Relaxed structures from a DFT study of these cases:
- a Ga dangling bond (backed by three N) with added NH2 near the interface of SiO2 on the polar faces of GaN
- a Ga dangling bond (backed by three N) near the interface of SiO2 on the polar faces of GaN

They can include metastable forms and reference structures, such as a clean host or a free molecule. Learned potentials proposed many of the starting structures, and made any amorphous part.

A periodic cell (Ga79H7N76O73Si33, charge +1, net moment 1 μB), relaxed in r2SCAN:
268
Lattice="11.4786 0 0 -0.4415 11.4701 0 0.483 -0.349 25.1699" pbc="T T T"
N 2.298 8.85 0.436
N 8.455 7.203 0.508
N 4.592 11.111 0.603
N 9.376 4.184 0.699
N 6.245 4.883 0.746
N 3.219 5.735 0.714
N 0.113 6.482 0.713
N 5.406 8.011 0.682
N 1.004 3.47 0.849
N 10.704 9.563 0.825
N 7.718 10.354 0.843
N 1.881 0.461 0.853
N 10.31 1.19 0.907
N 7.191 1.926 0.897
N 4.103 2.725 0.968
Ga 10.247 7.736 1.246
Ga 4.068 9.347 1.212
Ga 3.714 0.883 1.339
Ga 8.009 5.434 1.261
Ga 1.876 7.063 1.258
Ga 7.193 8.548 1.318
Ga 1.022 10.089 1.314
Ga 6.755 0.113 1.38
Ga 8.971 2.432 1.43
Ga 2.756 3.999 1.433
Ga 11.116 4.741 1.356
Ga 4.993 6.204 1.366
Ga 0.558 1.705 1.498
Ga 5.874 3.187 1.521
Ga 9.45 10.89 1.489
N 1.89 7.046 3.247
N 10.241 7.775 3.241
N 4.084 9.317 3.217
N 6.744 0.119 3.344
N 3.672 0.89 3.329
N 11.138 4.723 3.319
N 8.05 5.496 3.255
N 4.978 6.256 3.312
N 7.181 8.535 3.276
N 1.013 10.069 3.28
N 0.575 1.678 3.422
N 8.942 2.437 3.387
N 5.86 3.191 3.438
N 2.758 3.978 3.371
N 9.409 10.844 3.417
Ga 3.208 5.772 3.939
Ga 0.11 6.524 3.891
Ga 8.497 7.261 3.928
Ga 5.406 8.05 3.913
Ga 2.341 8.816 3.92
Ga 10.733 9.538 3.938
Ga 1.905 0.375 3.953
Ga 10.277 1.168 4.014
Ga 7.181 1.898 4.002
Ga 4.076 2.678 3.993
Ga 0.99 3.475 3.989
Ga 9.364 4.24 3.953
Ga 6.307 4.997 3.971
Ga 7.626 10.313 3.963
Ga 4.536 11.078 3.95
N 1.887 0.375 5.915
N 7.163 1.91 5.944
N 0.987 3.459 5.931
N 9.357 4.242 5.91
N 6.295 4.998 5.925
N 3.22 5.761 5.895
N 0.115 6.522 5.873
N 8.494 7.274 5.899
N 5.417 8.047 5.894
N 2.343 8.826 5.89
N 10.737 9.552 5.898
N 7.624 10.317 5.926
N 4.537 11.084 5.923
N 10.273 1.157 5.967
N 4.069 2.688 5.954
Ga 3.644 0.885 6.542
Ga 0.581 1.661 6.541
Ga 8.927 2.447 6.525
Ga 5.853 3.213 6.545
Ga 2.745 3.991 6.538
Ga 11.132 4.734 6.508
Ga 1.895 7.037 6.488
Ga 10.257 7.788 6.528
Ga 9.403 10.812 6.534
Ga 6.747 0.123 6.561
Ga 8.042 5.508 6.582
Ga 4.979 6.27 6.558
Ga 7.178 8.542 6.565
Ga 4.105 9.306 6.563
Ga 1.005 10.075 6.56
N 1.916 7.044 8.425
N 6.755 0.131 8.528
N 3.635 0.89 8.506
N 0.589 1.65 8.511
N 8.908 2.445 8.459
N 5.838 3.223 8.505
N 2.714 4.004 8.5
N 11.121 4.716 8.463
N 4.986 6.268 8.533
N 10.248 7.791 8.492
N 7.187 8.547 8.541
N 1.004 10.085 8.547
N 9.421 10.798 8.491
N 8.018 5.505 8.556
N 4.12 9.306 8.55
Ga 10.246 1.159 9.001
Ga 4.052 2.71 9.035
Ga 0.146 6.52 8.985
Ga 7.156 1.939 9.128
Ga 0.949 3.448 9.102
Ga 9.351 4.212 9.113
Ga 3.212 5.787 9.137
Ga 2.325 8.795 9.128
Ga 4.54 11.12 9.12
Ga 1.897 0.385 9.21
Ga 6.257 4.979 9.238
Ga 8.499 7.275 9.201
Ga 5.452 8.021 9.206
Ga 10.735 9.537 9.197
Ga 7.662 10.33 9.163
N 10.202 1.165 10.882
N 3.985 2.74 10.944
N 0.214 6.515 10.857
N 7.112 1.95 11.085
N 9.333 4.197 11.053
N 3.223 5.773 11.084
N 2.361 8.796 11.083
N 7.724 10.354 11.117
N 4.527 11.142 11.117
N 0.853 3.4 11.163
N 8.498 7.259 11.195
N 5.471 8.039 11.246
N 1.919 0.398 11.278
N 6.203 4.951 11.27
N 10.781 9.481 11.254
Ga 2.702 3.996 11.544
Ga 4.115 9.332 11.485
Ga 11.066 4.839 11.57
Ga 6.793 0.151 11.702
Ga 3.734 1.021 11.735
Ga 0.4 1.527 11.685
Ga 8.909 2.41 11.667
Ga 5.724 3.116 11.741
Ga 10.338 7.595 11.665
Ga 9.517 10.892 11.678
Ga 8.01 5.437 11.787
Ga 1.878 7.014 11.756
Ga 7.26 8.615 11.902
Ga 1.085 10.028 11.92
Ga 4.912 6.265 11.977
O 10.661 6.008 13.061
O 10.981 0.35 13.178
O 4.84 2.097 13.217
N 2.043 4.083 13.341
H 1.697 6.932 13.276
O 8.981 2.035 13.44
O 6.662 -0.1 13.457
O 8.221 5.245 13.572
H 1.678 4.977 13.68
O 7.373 8.967 13.691
O 1.486 9.771 13.66
H 1.605 3.319 13.849
O 4.717 6.296 13.808
Si 9.847 0.952 14.258
Si 9.635 5.558 14.258
Si 7.075 10.396 14.412
O 8.519 11.141 14.733
Si 4.967 2.457 14.824
O 6.068 3.66 14.884
O 3.164 8.082 14.914
O 10.231 4.264 15.004
Si 2.394 9.51 14.953
O 3.562 10.651 14.957
Si 3.921 6.68 15.167
O 3.508 2.968 15.33
O 9.633 6.831 15.258
O 10.621 1.69 15.475
O 2.779 5.509 15.451
O 6.113 10.286 15.725
O 5.414 1.228 15.752
O 1.019 3.48 15.853
Si 10.906 3.198 16.011
O 7.377 5.869 16.019
Si 4.735 11.105 15.993
Si 2.532 4.025 16.08
Si 6.791 4.343 16.173
O 1.543 9.589 16.308
Si 8.538 6.96 16.434
O 4.789 6.806 16.563
O 7.918 3.322 16.711
O 8.212 8.538 16.651
O 10.514 9.898 16.866
O 5.636 4.472 17.31
O 10.341 3.337 17.528
Si 0.506 9.612 17.523
Si 9.035 9.667 17.498
O 4.211 10.839 17.495
O 2.746 4.063 17.64
O 8.12 10.989 17.687
Si 5.293 5.961 17.885
O 9.139 6.467 17.853
Si 8.8 3.212 18.081
O 0.535 8.18 18.302
O 0.93 10.81 18.546
O 6.633 6.472 18.68
O 8.543 1.83 18.85
Si 4.864 -0.146 19.032
Si 8.004 0.317 19.005
Si 2.797 4.89 19.018
O 4.109 5.846 18.974
O 9.383 9.203 19.017
O 6.414 0.276 19.142
O 8.344 4.384 19.109
Si 8.159 5.997 19.064
O 1.492 5.824 19.2
O 3.997 1.206 19.292
Si 1.006 7.32 19.599
O 4.012 10.081 20.01
Si 1.197 -0.116 20.074
O 2.915 3.701 20.08
O 2.278 8.072 20.247
O 1.647 1.426 20.289
Si 3.128 2.12 20.329
O 8.143 11.075 20.346
Si 9.439 10.115 20.367
O 8.622 6.651 20.453
O 10.691 11.128 20.475
O 11.251 7.139 20.651
Si 2.869 9.403 20.955
O 1.674 10.488 21.078
Si 9.793 7.378 21.306
O 9.511 8.965 21.487
O 3.958 2.174 21.706
O 5.369 0.028 22.329
O 3.251 8.95 22.476
Si 4.846 1.455 22.825
O 9.675 6.752 22.822
O 5.74 8.946 23.395
O 4.925 4.462 23.502
O 11.065 4.579 23.537
O 1.133 7.633 23.495
O 6.052 2.224 23.596
O 9.778 2.218 23.617
O 8.367 4.41 23.629
O 2.329 5.026 23.558
O 6.978 6.552 23.649
O 1.128 1.186 23.73
O 7.794 -0.254 23.803
O 4.275 6.902 23.793
O 8.325 8.628 23.826
Si 2.289 8.696 23.778
O 9.919 10.645 23.827
Ga 5.609 10.682 23.776
Ga 0.765 5.887 23.919
Si 8.533 7.042 23.934
O 1.621 10.186 23.884
O 3.714 0.993 23.965
Si 9.793 3.759 24.041
Ga 6.608 3.998 23.964
Ga 10.861 0.887 24.098
Si 3.778 5.372 24.083
Si 5.737 7.547 24.078
Si 8.451 10.162 24.24
Si 2.309 0.264 24.26
H 7.641 1.546 25.041
H 1.498 3.067 24.995
H 11.133 9.338 24.978
H 4.67 2.406 25.123

A periodic cell (Ga79H7N76O73Si33, charge +1, net moment 1 μB), relaxed in r2SCAN:
268
Lattice="11.4786 0 0 -0.4415 11.4701 0 0.483 -0.349 25.1699" pbc="T T T"
N 2.302 8.865 0.425
N 8.456 7.22 0.505
N 4.597 11.129 0.597
N 9.38 4.199 0.69
N 6.25 4.899 0.734
N 3.226 5.749 0.705
N 0.116 6.495 0.705
N 5.41 8.03 0.675
N 1.889 0.476 0.843
N 1.011 3.485 0.841
N 10.709 9.578 0.817
N 7.722 10.372 0.837
N 10.316 1.203 0.895
N 7.197 1.941 0.886
N 4.112 2.738 0.953
Ga 1.88 7.078 1.247
Ga 10.252 7.751 1.242
Ga 4.072 9.363 1.208
Ga 3.721 0.897 1.337
Ga 8.016 5.45 1.259
Ga 7.198 8.567 1.318
Ga 1.027 10.103 1.309
Ga 6.762 0.129 1.381
Ga 8.978 2.446 1.421
Ga 2.764 4.012 1.424
Ga 11.122 4.755 1.351
Ga 5 6.223 1.361
Ga 0.564 1.72 1.489
Ga 5.883 3.203 1.513
Ga 9.455 10.904 1.483
N 8.059 5.509 3.25
N 1.904 7.06 3.232
N 10.251 7.792 3.234
N 4.097 9.329 3.213
N 6.76 0.134 3.343
N 3.687 0.901 3.319
N 11.147 4.738 3.312
N 4.993 6.27 3.303
N 7.193 8.551 3.275
N 1.025 10.08 3.272
N 0.587 1.69 3.41
N 8.955 2.448 3.374
N 5.878 3.204 3.429
N 2.774 3.991 3.359
N 9.421 10.858 3.407
Ga 1.919 0.387 3.948
Ga 9.372 4.248 3.949
Ga 3.222 5.788 3.93
Ga 0.125 6.543 3.882
Ga 8.51 7.273 3.927
Ga 5.42 8.061 3.919
Ga 2.354 8.826 3.919
Ga 10.744 9.556 3.939
Ga 10.29 1.181 4.01
Ga 7.2 1.912 4.006
Ga 4.094 2.688 3.985
Ga 1.004 3.487 3.982
Ga 6.318 5.01 3.977
Ga 7.644 10.327 3.97
Ga 4.552 11.089 3.95
N 1.909 0.385 5.901
N 7.192 1.922 5.948
N 4.097 2.697 5.936
N 1.006 3.477 5.917
N 9.363 4.245 5.901
N 6.306 5.011 5.93
N 3.241 5.779 5.877
N 0.137 6.549 5.854
N 8.51 7.283 5.894
N 5.437 8.053 5.897
N 2.362 8.832 5.885
N 10.751 9.575 5.896
N 7.652 10.33 5.93
N 4.561 11.093 5.917
N 10.293 1.171 5.953
Ga 3.665 0.897 6.537
Ga 0.599 1.672 6.538
Ga 2.775 4.007 6.518
Ga 11.139 4.761 6.479
Ga 1.918 7.044 6.498
Ga 10.272 7.808 6.523
Ga 6.77 0.135 6.568
Ga 8.959 2.45 6.553
Ga 5.875 3.22 6.555
Ga 8.057 5.518 6.587
Ga 4.987 6.279 6.581
Ga 7.197 8.556 6.573
Ga 4.123 9.316 6.566
Ga 1.026 10.086 6.561
Ga 9.426 10.842 6.563
N 11.117 4.761 8.405
N 1.953 7.033 8.437
N 6.789 0.137 8.524
N 3.669 0.896 8.487
N 0.629 1.668 8.483
N 8.96 2.435 8.492
N 5.873 3.221 8.509
N 2.762 4.014 8.453
N 10.262 7.816 8.475
N 7.211 8.561 8.543
N 4.146 9.307 8.541
N 1.035 10.083 8.533
N 9.458 10.841 8.521
N 8.035 5.512 8.556
N 4.99 6.268 8.561
Ga 4.073 2.717 9.039
Ga 0.975 3.502 9.029
Ga 0.163 6.544 8.974
Ga 10.333 1.185 9.109
Ga 9.379 4.218 9.118
Ga 2.354 8.792 9.139
Ga 4.571 11.123 9.111
Ga 1.927 0.393 9.202
Ga 7.195 1.938 9.152
Ga 3.22 5.748 9.208
Ga 8.524 7.286 9.204
Ga 5.477 8.024 9.22
Ga 10.763 9.553 9.207
Ga 7.7 10.346 9.186
Ga 6.276 4.978 9.252
N 0.228 6.575 10.841
N 4.011 2.735 10.938
N 0.874 3.563 10.929
N 10.382 1.219 11.019
N 7.166 1.946 11.103
N 9.352 4.199 11.058
N 2.401 8.775 11.09
N 7.775 10.372 11.128
N 4.577 11.132 11.086
N 1.97 0.389 11.219
N 3.217 5.683 11.188
N 8.518 7.268 11.19
N 5.497 8.032 11.247
N 10.809 9.491 11.216
N 6.224 4.946 11.268
Ga 11.092 4.888 11.509
Ga 4.149 9.334 11.494
Ga 6.83 0.149 11.726
Ga 3.776 0.999 11.689
Ga 0.643 1.754 11.735
Ga 8.976 2.403 11.724
Ga 5.745 3.106 11.741
Ga 2.625 3.867 11.668
Ga 10.354 7.628 11.672
Ga 8.026 5.445 11.784
Ga 1.887 6.997 11.8
Ga 9.571 10.909 11.754
Ga 7.285 8.628 11.914
Ga 1.099 10.041 11.885
Ga 4.924 6.25 11.995
O 10.655 6.015 13.036
N 1.741 2.688 13.136
O 4.88 2.068 13.21
H 1.668 6.909 13.306
O 10.731 -0.014 13.374
O 6.116 11.218 13.438
O 8.908 1.912 13.467
O 8.221 5.237 13.565
O 1.443 9.725 13.627
H 1.147 3.276 13.72
O 7.425 8.941 13.709
H 2.272 2.166 13.83
O 4.787 6.362 13.814
Si 9.647 5.536 14.239
Si 9.721 0.822 14.351
Si 6.979 10.318 14.463
Si 4.98 2.416 14.822
O 6.064 3.632 14.888
O 10.219 4.208 14.944
O 3.136 8.074 14.924
Si 2.325 9.481 14.938
O 3.438 10.676 14.973
O 8.271 11.18 14.982
Si 3.896 6.659 15.134
O 3.516 2.919 15.326
O 2.776 5.448 15.261
O 9.637 6.783 15.272
O 10.575 1.634 15.477
O 5.421 1.168 15.733
O 5.945 10.129 15.711
O 0.998 3.448 15.795
Si 10.886 3.148 15.97
Si 2.507 4.018 15.978
O 7.354 5.843 16.018
Si 4.648 11.06 15.989
Si 6.779 4.316 16.178
O 1.45 9.541 16.279
Si 8.521 6.928 16.426
O 4.72 6.74 16.564
O 8.172 8.503 16.63
O 7.91 3.295 16.703
O 10.439 9.911 16.881
O 5.63 4.433 17.322
O 10.334 3.318 17.496
O 2.715 4.147 17.541
Si 0.438 9.608 17.511
Si 8.957 9.646 17.492
O 4.148 10.828 17.504
O 8.008 10.938 17.707
Si 5.262 5.92 17.884
O 9.115 6.453 17.855
Si 8.799 3.184 18.066
O 0.472 8.189 18.314
O 0.893 10.809 18.522
O 6.605 6.437 18.679
O 8.538 1.8 18.836
Si 4.815 -0.144 19.028
Si 7.947 0.307 19.013
Si 2.752 4.89 18.96
O 4.09 5.812 18.989
O 9.303 9.171 19.011
O 8.341 4.355 19.098
Si 8.135 5.967 19.058
O 6.355 0.308 19.159
O 1.455 5.828 19.168
O 3.928 1.196 19.273
Si 0.97 7.316 19.587
O 2.829 3.673 19.997
O 3.975 10.09 20.023
Si 1.143 -0.139 20.054
O 2.253 8.054 20.234
O 1.588 1.401 20.298
Si 3.06 2.11 20.299
Si 9.377 10.092 20.352
O 8.085 11.06 20.355
O 10.635 11.101 20.443
O 8.599 6.613 20.456
O 11.228 7.129 20.655
Si 2.827 9.392 20.939
O 1.614 10.457 21.06
Si 9.765 7.363 21.295
O 9.466 8.947 21.477
O 3.909 2.183 21.674
O 5.393 0.067 22.313
O 3.232 8.961 22.463
Si 4.815 1.484 22.788
O 9.665 6.758 22.823
O 5.722 8.969 23.39
O 4.926 4.478 23.487
O 11.071 4.585 23.526
O 1.124 7.646 23.495
O 9.774 2.228 23.614
O 6.024 2.264 23.553
O 8.372 4.422 23.615
O 2.329 5.04 23.552
O 6.974 6.564 23.647
O 1.128 1.204 23.725
O 7.79 -0.235 23.797
O 4.28 6.913 23.782
O 8.308 8.643 23.826
Si 2.28 8.71 23.771
Ga 5.605 10.705 23.775
O 9.915 10.656 23.814
O 3.713 0.995 23.939
Ga 0.762 5.9 23.909
Si 8.53 7.059 23.934
O 1.611 10.2 23.877
Si 9.797 3.77 24.033
Ga 6.616 4.039 23.953
Ga 10.861 0.898 24.087
Si 3.777 5.388 24.078
Si 5.737 7.568 24.072
Si 8.448 10.178 24.233
Si 2.305 0.276 24.252
H 7.657 1.555 25.03
H 1.501 3.083 24.986
H 11.139 9.351 24.97
H 4.679 2.415 25.108

A periodic cell (Ga79H7N76O73Si33), relaxed in r2SCAN:
268
Lattice="11.4786 0 0 -0.4415 11.4701 0 0.483 -0.349 25.1699" pbc="T T T"
N 2.286 8.863 0.437
N 8.443 7.219 0.507
N 4.573 11.128 0.603
N 9.361 4.197 0.704
N 6.231 4.894 0.746
N 3.205 5.748 0.72
N 0.1 6.495 0.717
N 5.395 8.023 0.689
N 1.873 0.478 0.842
N 10.693 9.577 0.824
N 7.701 10.364 0.838
N 10.295 1.202 0.909
N 7.177 1.937 0.898
N 0.991 3.482 0.851
N 4.092 2.736 0.966
Ga 4.056 9.36 1.216
Ga 7.995 5.448 1.266
Ga 1.862 7.076 1.264
Ga 10.236 7.749 1.252
Ga 7.181 8.559 1.325
Ga 1.012 10.105 1.314
Ga 6.739 0.124 1.383
Ga 3.7 0.896 1.351
Ga 8.956 2.444 1.437
Ga 2.745 4.01 1.437
Ga 11.104 4.753 1.361
Ga 4.98 6.215 1.374
Ga 0.546 1.716 1.499
Ga 5.861 3.2 1.525
Ga 9.434 10.9 1.49
N 10.23 7.784 3.244
N 4.072 9.326 3.223
N 6.731 0.129 3.346
N 3.659 0.9 3.334
N 11.126 4.732 3.322
N 8.036 5.505 3.259
N 4.966 6.264 3.317
N 1.879 7.055 3.251
N 7.169 8.544 3.28
N 1.003 10.079 3.279
N 0.564 1.685 3.422
N 8.928 2.445 3.39
N 5.847 3.2 3.441
N 2.747 3.986 3.372
N 9.396 10.852 3.415
Ga 0.1 6.532 3.903
Ga 8.486 7.269 3.937
Ga 5.393 8.057 3.925
Ga 2.329 8.824 3.931
Ga 10.723 9.548 3.943
Ga 1.894 0.384 3.966
Ga 10.266 1.177 4.02
Ga 7.167 1.908 4.012
Ga 4.063 2.688 4.005
Ga 0.98 3.483 3.998
Ga 9.353 4.249 3.961
Ga 6.294 5.005 3.986
Ga 3.196 5.779 3.951
Ga 7.614 10.322 3.971
Ga 4.523 11.087 3.962
N 1.879 0.381 5.922
N 0.979 3.464 5.933
N 9.347 4.247 5.913
N 6.28 5.003 5.938
N 3.209 5.764 5.901
N 0.109 6.527 5.879
N 8.485 7.279 5.903
N 5.405 8.049 5.902
N 2.331 8.828 5.897
N 10.729 9.558 5.899
N 7.613 10.323 5.929
N 4.524 11.093 5.931
N 10.262 1.163 5.967
N 7.148 1.918 5.951
N 4.057 2.696 5.958
Ga 8.916 2.452 6.534
Ga 11.124 4.736 6.523
Ga 1.889 7.038 6.51
Ga 10.251 7.793 6.537
Ga 9.394 10.817 6.543
Ga 6.735 0.129 6.574
Ga 3.633 0.898 6.566
Ga 0.572 1.668 6.556
Ga 5.834 3.217 6.57
Ga 2.733 3.996 6.563
Ga 8.031 5.511 6.592
Ga 4.961 6.272 6.584
Ga 7.168 8.546 6.574
Ga 4.093 9.313 6.576
Ga 0.996 10.08 6.574
N 1.917 7.038 8.444
N 6.745 0.132 8.534
N 3.628 0.906 8.526
N 0.581 1.653 8.511
N 8.896 2.446 8.463
N 5.816 3.222 8.525
N 2.701 4.007 8.509
N 11.115 4.716 8.465
N 10.244 7.794 8.495
N 7.179 8.548 8.543
N 9.414 10.8 8.494
N 8.009 5.505 8.558
N 4.965 6.266 8.557
N 4.11 9.312 8.552
N 0.999 10.085 8.555
Ga 10.242 1.163 9.008
Ga 0.142 6.517 8.998
Ga 7.143 1.941 9.142
Ga 4.024 2.73 9.102
Ga 9.348 4.213 9.121
Ga 2.32 8.792 9.146
Ga 4.527 11.126 9.137
Ga 1.888 0.392 9.225
Ga 0.945 3.448 9.153
Ga 3.193 5.765 9.204
Ga 8.495 7.275 9.205
Ga 5.441 8.024 9.217
Ga 10.729 9.539 9.21
Ga 7.656 10.332 9.172
Ga 6.248 4.979 9.255
N 10.198 1.166 10.886
N 0.213 6.514 10.865
N 3.951 2.771 11.009
N 7.103 1.947 11.092
N 0.863 3.409 11.145
N 9.33 4.193 11.057
N 2.36 8.796 11.095
N 7.725 10.354 11.119
N 4.517 11.146 11.124
N 3.206 5.751 11.152
N 8.501 7.255 11.188
N 5.47 8.047 11.239
N 1.913 0.404 11.28
N 6.207 4.948 11.269
N 10.779 9.48 11.26
Ga 4.113 9.334 11.508
Ga 11.078 4.824 11.571
Ga 6.787 0.148 11.71
Ga 0.402 1.557 11.674
Ga 8.902 2.407 11.672
Ga 10.34 7.586 11.673
Ga 9.518 10.897 11.691
Ga 3.734 1.033 11.764
Ga 5.713 3.116 11.767
Ga 2.652 3.996 11.785
Ga 8.011 5.436 11.79
Ga 1.871 7.013 11.797
Ga 7.263 8.607 11.896
Ga 1.085 10.037 11.923
Ga 4.918 6.264 11.981
O 10.668 5.984 13.063
O 10.962 0.346 13.184
O 4.899 2.052 13.235
H 1.653 6.984 13.309
O 8.943 2.004 13.44
O 6.203 11.272 13.445
N 2.08 3.95 13.634
O 8.224 5.267 13.571
H 1.519 3.104 13.703
H 1.392 4.705 13.67
O 7.436 8.92 13.685
O 1.512 9.831 13.662
O 4.864 6.349 13.801
Si 9.827 0.94 14.266
Si 9.641 5.547 14.264
Si 7.09 10.336 14.408
O 8.509 11.118 14.736
Si 5.04 2.42 14.849
O 3.306 8.174 14.802
O 6.139 3.636 14.858
Si 2.446 9.541 14.932
O 10.187 4.241 15.018
O 3.559 10.733 14.982
Si 4.008 6.743 15.124
O 9.677 6.826 15.262
O 3.632 2.899 15.432
O 2.856 5.632 15.379
O 10.577 1.673 15.492
O 6.122 10.203 15.713
O 5.562 1.192 15.754
Si 2.529 4.062 15.769
O 0.994 3.452 15.856
Si 10.907 3.184 16.016
O 7.434 5.853 16.014
Si 4.787 11.09 15.992
Si 6.819 4.337 16.158
O 1.592 9.501 16.292
Si 8.579 6.952 16.434
O 4.878 6.887 16.524
O 8.253 8.533 16.643
O 7.915 3.302 16.734
O 10.559 9.883 16.857
O 5.653 4.503 17.27
O 2.719 4.194 17.392
O 10.338 3.322 17.539
Si 0.552 9.574 17.503
Si 9.078 9.659 17.487
O 4.27 10.79 17.492
O 8.17 10.987 17.688
Si 5.307 5.993 17.834
O 9.161 6.468 17.866
Si 8.804 3.204 18.093
O 0.547 8.158 18.308
O 0.993 10.78 18.512
O 6.642 6.476 18.672
Si 2.798 4.876 18.814
O 8.543 1.825 18.875
O 4.092 5.873 18.884
Si 4.911 -0.214 19.03
Si 8.043 0.299 19.012
O 9.415 9.185 19.006
O 8.35 4.382 19.118
Si 8.161 5.995 19.06
O 6.459 0.206 19.166
O 1.496 5.785 19.167
O 4.044 1.131 19.284
Si 1.02 7.268 19.585
O 2.974 3.653 19.85
Si 1.249 -0.132 20.032
O 4.052 10.009 20.005
O 1.686 1.411 20.242
Si 3.167 2.112 20.241
O 2.277 8.031 20.258
Si 9.49 10.098 20.352
O 8.199 11.063 20.352
O 10.744 11.11 20.437
O 8.621 6.652 20.456
O 11.262 7.087 20.646
Si 2.885 9.363 20.942
O 1.717 10.477 21.05
Si 9.81 7.36 21.297
O 9.568 8.955 21.478
O 3.965 2.22 21.646
O 5.328 0.045 22.326
O 3.248 8.931 22.476
Si 4.819 1.491 22.789
O 9.671 6.754 22.824
O 5.727 8.967 23.414
O 4.906 4.468 23.513
O 11.056 4.586 23.547
O 1.109 7.657 23.509
O 6.04 2.239 23.566
O 9.756 2.232 23.623
O 8.353 4.425 23.634
O 2.314 5.05 23.563
O 1.103 1.199 23.73
O 6.969 6.57 23.651
O 7.772 -0.24 23.801
O 4.271 6.912 23.802
O 8.321 8.643 23.81
Si 2.279 8.71 23.776
Ga 5.583 10.71 23.771
O 9.899 10.661 23.825
O 3.68 1.056 23.934
Ga 0.748 5.906 23.921
Si 8.526 7.056 23.929
O 1.633 10.21 23.868
Si 9.778 3.773 24.048
Ga 6.593 4.005 23.962
Ga 10.84 0.901 24.102
Si 3.765 5.387 24.091
Si 5.728 7.563 24.086
Si 2.299 0.291 24.248
Si 8.431 10.175 24.235
H 7.63 1.557 25.041
H 1.484 3.08 24.996
H 11.121 9.347 24.977
H 4.652 2.409 25.12
